crystal, system, theory, remark, "trap energy ET − EV for the +1/0 transition, with respect to the Si₀.₇₅Ge₀.₂₅ valence band [eV]"
N on Si's site near the interface of SiO2 on Si0.75Ge0.25(001) strained to Si, 2.4 Å into the Si0.75Ge0.25 from interface 1, r2SCAN, one site in one model; one charge is only metastable; includes a wider rearrangement of the stack; the same calculation in HSE06 missed its lab check, -0.22